According to LDA, Se substituting for Ga in Ga2S2Te (I41md) (1 in 12) (remark: doubtful: it includes the strain energy of another functional's geometry) has a substitution energy E_sub of 3.4 eV.

At the r²SCAN level, the I_{Te} defect in Mg₂CdHgTe₄ (I-4, tetragonal) (site fraction 1/16) (remark: doubtful: it includes the strain energy of another functional's geometry) shows a substitution energy E_sub of 0.5 eV.